Computed values

hybrid DFT (HSE06) gives C on O's site in PbB4O7 (Pmn21) (site 4b at 0.22 0.87 0.32) (remark: further charges may be stable) a (-1/-2) defect level above the top of the valence band of 3.47 eV and a (-1/-2) defect level below the bottom of the conduction band of 2.15 eV.